Compound; Symmetry; Theory; Result
Be₂AcEuSi₂; No. 194; r2SCAN; "maximum local magnetic moment 6.80 μB; volume magnetization μ_0M 0.74 T; unsigned degree of spin polarisation at E_F 93 %; FM stabilisation energy against the most favourable competing order 45 meV per magnetic atom"
V2ClF5; C2/m; r²SCAN+rVV10; "maximum local magnetic moment 1.48 μB; volume magnetization μ_0M 0.00 T; FM stabilisation energy against the most favourable competing order -17.3 meV per magnetic atom"